Ag8 Mg1 Sn2 (Immm, No. 71) by r²SCAN -> perceptual lightness L* 91, a* -1, b* (CIELAB color) 9, chroma in the CIE L*a*b* colour space 9